First-principles data

Crystal, Symmetry, Functional, Result
Sc₂Te, No. 12, r2SCAN+rVV10, Sc 3d orbital occupancy per atom 1.9; occupied Sc 3d band center relative to the Fermi level -1.41 eV; Te 5s orbital occupancy per atom 1.7; occupied Te 5s band center relative to the Fermi level -12.26 eV; Te 5p orbital occupancy per atom 4.6; occupied Te 5p band center relative to the Fermi level -3.92 eV
C₁₀H₈Br₂N₂Zn, No. 15, r2SCAN+rVV10, N 2p orbital occupancy per atom 3.7; DOS-weighted average of E − E_VBM over occupied N 2p states -4.85 eV; H 1s orbital occupancy per atom 0.7; DOS-weighted average of E − E_VBM over occupied H 1s states -5.96 eV; Zn 3d orbital occupancy per atom 10; DOS-weighted average of E − E_VBM over occupied Zn 3d states -5.22 eV
SnHgAg₂TeS₃, No. 8, r2SCAN+rVV10, Sn 5p orbital occupancy per atom 2.0; Te 5s orbital occupancy per atom 1.8; DOS-weighted average of E − E_VBM over occupied Te 5s states -11.29 eV; Te 5p orbital occupancy per atom 4.6; DOS-weighted average of E − E_VBM over occupied Te 5p states -2.57 eV; S 3p orbital occupancy per atom 4.8
Cr₂CaO₄, No. 59, r2SCAN+U, Cr 3d orbital occupancy per atom 4.1; DOS-weighted average of E − E_VBM over occupied Cr 3d states -2.31 eV; O 2p orbital occupancy per atom 5.1; DOS-weighted average of E − E_VBM over occupied O 2p states -3.54 eV
UO2Br2·3H2O, P21/c, r2SCAN+rVV10, U 6d orbital occupancy per atom 1.7; DOS-weighted average of E − E_VBM over occupied U 6d states -3.48 eV; U 5f orbital occupancy per atom 2.7; DOS-weighted average of E − E_VBM over occupied U 5f states -2.15 eV; O 2p orbital occupancy per atom 4.7; DOS-weighted average of E − E_VBM over occupied O 2p states -3.90 eV
Ga₄Ti₃, No. 139, r2SCAN, Ti 3d orbital occupancy per atom 2.9; occupied Ti 3d band center relative to the Fermi level -1.42 eV; Ga 4s orbital occupancy per atom 1.1; occupied Ga 4s band center relative to the Fermi level -6.89 eV; Ga 4p orbital occupancy per atom 2.4; occupied Ga 4p band center relative to the Fermi level -3.26 eV
C₁₅H₁₃FN₂O, No. 4, r2SCAN+rVV10, C 2p orbital occupancy per atom 2.7; DOS-weighted average of E − E_VBM over occupied C 2p states -4.66 eV; H 1s orbital occupancy per atom 0.7; DOS-weighted average of E − E_VBM over occupied H 1s states -5.80 eV; O 2p orbital occupancy per atom 4.7; DOS-weighted average of E − E_VBM over occupied O 2p states -2.74 eV
MnFeGe, P-3m1, r2SCAN, Mn 3d orbital occupancy per atom 5.7; occupied Mn 3d band center relative to the Fermi level -3.09 eV; Fe 3d orbital occupancy per atom 6.9; occupied Fe 3d band center relative to the Fermi level -2.34 eV; Ge 4s orbital occupancy per atom 1.5; occupied Ge 4s band center relative to the Fermi level -9.83 eV
Sc₈Ge₃SbTe₄, No. 166, r2SCAN, Te 5p orbital occupancy per atom 4.7; occupied Te 5p band center relative to the Fermi level -3.80 eV
InZn₂Hf₂, No. 65, r2SCAN, In 5p orbital occupancy per atom 2.7; occupied In 5p band center relative to the Fermi level -2.94 eV
SnInRh, No. 216, r2SCAN, Sn 5s orbital occupancy per atom 1.3; occupied Sn 5s band center relative to the Fermi level -7.80 eV; Sn 5p orbital occupancy per atom 2.5; occupied Sn 5p band center relative to the Fermi level -3.42 eV
CaThRh4, F-43m, r2SCAN, Th 6d orbital occupancy per atom 3.0; occupied Th 6d band center relative to the Fermi level -2.62 eV; Th 5f orbital occupancy per atom 0.6; occupied Th 5f band center relative to the Fermi level -1.84 eV; Rh 4d orbital occupancy per atom 8.3; occupied Rh 4d band center relative to the Fermi level -2.43 eV
ordered CoSe₁.₅S₀.₅, No. 12, r2SCAN+rVV10, Co 3d orbital occupancy per atom 7.7; occupied Co 3d band center relative to the Fermi level -1.80 eV; Se 4p orbital occupancy per atom 4.3; occupied Se 4p band center relative to the Fermi level -3.48 eV; S 3p orbital occupancy per atom 4.4; occupied S 3p band center relative to the Fermi level -3.75 eV
Mo₂V₅Ta, No. 139, r2SCAN, Ta 5d orbital occupancy per atom 4.2; occupied Ta 5d band center relative to the Fermi level -1.95 eV; V 3d orbital occupancy per atom 3.9; occupied V 3d band center relative to the Fermi level -1.49 eV; Mo 4d orbital occupancy per atom 5.4; occupied Mo 4d band center relative to the Fermi level -2.11 eV
GaBiSr₃O₆, No. 14, r2SCAN, Bi 6s orbital occupancy per atom 1.6; DOS-weighted average of E − E_VBM over occupied Bi 6s states -9.03 eV; Bi 6p orbital occupancy per atom 1.6; DOS-weighted average of E − E_VBM over occupied Bi 6p states -3.71 eV; Ga 4s orbital occupancy per atom 0.5; DOS-weighted average of E − E_VBM over occupied Ga 4s states -6.43 eV
C14H19N2O2, Cc, r2SCAN+rVV10, C 2p orbital occupancy per atom 2.8; DOS-weighted average of E − E_VBM over occupied C 2p states -5.64 eV; H 1s orbital occupancy per atom 0.6; DOS-weighted average of E − E_VBM over occupied H 1s states -5.86 eV; O 2p orbital occupancy per atom 4.6; DOS-weighted average of E − E_VBM over occupied O 2p states -4.04 eV